{"compound": "low-density a-InGaZnO₄ (ρ = 5.53 g/cm³)", "system": "In atom (bonded to 5 O; to 6 O without the defect; 2.45 Å from the defect) at an O vacancy holding one H (charge +1; as H on metal; the missing O was bonded to 3 In and 1 Ga; nearest metals Ga at 1.9 Å, In at 2.5 Å, In at 2.5 Å, In at 2.6 Å and Ga at 3.3 Å)", "method": "LAK on r2SCAN geometries", "remark": "such values missed their lab check, which had only other elements; a learned potential made the glass", "indium-115 quadrupolar coupling C_Q [MHz]": 416}